DFT (r2SCAN) run on tetragonal La5Cu4Zn (P4/mmm) finished: real dielectric function ε_1(633 nm) = -2.2, ε_2 at 633 nm = 17
DFT (r2SCAN) run on CrCu7 (Fm-3m) finished: C_abs/V of a small sphere in water (400–700 nm) = 21 μm²/μm³, C_abs/V of a small sphere in water (700–1350 nm) = 3.5 μm²/μm³